First-principles data

* La3In4Ge [I4/mcm], neutral In-on-La antisite (10-fold site), 32-atom cell, from the pure elements: r2SCAN ΔEf 2.72 eV
* RbNbO₃ [R3m]: r2SCAN me* 1.21 m_e
* ZrFe₄Si₂ [P4₂/mnm]: HSE06 (remark: doubtful: it includes the strain energy of another functional's geometry) ΔEf -0.21 eV/atom
* PdNi2B [Cmcm], Ga substituting for B, 1 in 6: PBEsol ΔE_sub 0.74 eV
* Sr₃HfNb₂O₉ [P4/mmm], neutral vacant Sr site (site 1 of 2), 30-atom simulation cell: HSE06 density of states within about 0.4 eV of the Fermi energy 0.162 states/eV per atom
* CuRuBr₆ [C2/m], nanosheet, 1 monolayer: r2SCAN+D3(BJ) ionisation energy 6.46 eV
* Nb₄CoRh₃ [Fmm2]: r2SCAN computed E_gap 0.00 eV
* CsKSSe [P3m1]: HSE06 computed E_gap 2.19 eV
* Hf₃ZrC₂N₂ [C2/m]: r2SCAN+SOC density of states within about 0.2 eV of the Fermi energy 0.225 states/eV per atom
* Sc2ZrN2 [R-3m], (11-20) surface, 11.2 Å film: PBEsol density of states within about 0.2 eV of the Fermi energy 0.650 states/eV per atom
* Y₄In₂O [P2₁/m]: r2SCAN ΔEf -1.34 eV/atom
* Pb₅SnS₆ [P2/m]: HSE06 ΔEf -0.51 eV/atom
* Y6Ga2Al [P-62m], (10-10) surface, 13.5 Å film: BEEF-vdW (remark: doubtful: it includes the strain energy of another functional's geometry) surface energy 1.01 J/m²
* VNiGe [P2₁/m], (001) surface plane, t_film = 6.7 Å: r2SCAN surface energy 1.43 J/m²
* Co₂GaGe₂ [P3̄m1], (0001) surface plane, t_film = 9.4 Å: PBEsol work function Φ 4.67 eV
* ZrTiPt10 [C2/m]: r2SCAN average volume per atom 15.6 Å^3/atom
* La₃CoGa₃Ge₂ [P6̄2m]: SOGGA computed E_gap 0.00 eV
* cubic Ti₂C, B atom occupying a C lattice site, with 25% boron: PBEsol density of states within about 0.4 eV of the Fermi energy 0.612 states/eV per atom
* L12 VPd₃, Ni atom occupying a Pd lattice site, on 1 of 24 sublattice sites: r2SCAN+rVV10 (remark: doubtful: the cells may be in different spin or electronic states, so their differences needn't come from the stated change) density of states within about 0.4 eV of the Fermi energy 0.928 states/eV per atom, spin polarization near EF 65.80 %, maximum site-projected spin moment 1.839 μ_B
* In₂Ga₃Al₂Sb₇ [Imm2], neutral vacant Ga site (site 3 of 3), pure-element reservoirs, 28-atom supercell: LDA ΔEf 2.31 eV
* PtNi₄ [I4/m], (110) surface plane, t_film = 8.0 Å: HISS density of states within about 0.2 eV of the Fermi energy 0.234 states/eV per atom, spin polarization near EF -7.32 %, maximum site-projected spin moment 1.045 μ_B
* Ta₇Rh₆ [R3̄m]: HSE06 density of states within about 0.4 eV of the Fermi energy 0.677 states/eV per atom
* W2TiMoS8 [Pmm2]: OFR2 density of states within about 0.4 eV of the Fermi energy 0.281 states/eV per atom
* β-MoGe₂, Nb atom occupying a Mo lattice site, on 1 of 9 sublattice sites: r2SCAN+rVV10 ΔE_sub -0.39 eV
* Pb₂HgS₂I₂ [C2/m]: HISS computed minimum direct band gap 3.358 eV, harmonic mean of the directional hole effective masses 3.228 m_e
* MgPt7 [Fm-3m], Cu substituting for Pt (next to 12 Pt), 1 in 28: PBEsol ΔE_sub 0.11 eV
* Hf5TaC6 [C2/m], (010) surface, 9.7 Å film: r2SCAN work function Φ 3.25 eV
* K₅SrNa₂Ag₄As₄ [P1], dopants on nearby sites: r2SCAN (remark: doubtful: the cells may be in different spin or electronic states, so their differences needn't come from the stated change) net spin magnetisation per cell 0.500 μ_B
* Zr5Si3 [Fmmm], Hf substituting for Zr (14-fold site), 1 in 20: HSE06 density of states within about 0.4 eV of the Fermi energy 0.715 states/eV per atom
* AuAg2In [P-3m1], neutral Au vacancy, 36-atom cell, from the pure elements: r2SCAN-L (remark: doubtful: it includes the strain energy of another functional's geometry) ΔEf 0.73 eV
* orthorhombic MgSiN2 [Pna21], Re substituting for Mg, 25% Re: PBEsol+SOC (remark: doubtful: the moment doesn't fit the electron count, so bands are partly filled on this k-mesh) net spin magnetisation per cell 0.853 μ_B, maximum site-projected spin moment 0.535 μ_B, maximum absolute local orbital moment 0.137 μ_B
* W₃VS₇Se [Pm]: r2SCAN+D3(BJ) density of states within about 0.4 eV of the Fermi energy 0.272 states/eV per atom